Computed values

Sn$_{3}$Te$_{2}$Se (R32) was studied in r2SCAN+SOC, where its density of states within about 0.2 eV of the Fermi level equals 0.320 states/eV per atom.
CdAl$_{2}$GeN$_{4}$ (I$\bar{4}$2m) was studied in PET-OMat-S (machine-learned potential), where its shear modulus (Hill average) equals 89.70 GPa, its Young's modulus (Hill average) equals 228.0 GPa, its elastic constant C11 equals 253.0 GPa, its elastic constant C12 equals 125.8 GPa, its elastic constant C13 equals 132.2 GPa and its elastic constant C33 equals 210.7 GPa.
Within DFT-r2SCAN, B3AsPSb (Cm) is found to have a density of 5.040 g/cm³, a mean distance to the nearest neighbour of 2.031 Å, a mean distance from As to its 4 nearest neighbours of 2.085 Å and a mean distance from P to its 4 nearest neighbours of 1.994 Å.
Within MACE-MPA-0 (machine-learned potential), La2LuNi2 (Cmmm) (remark: without LO-TO splitting) is found to have a highest zone-center phonon of 144 cm⁻¹.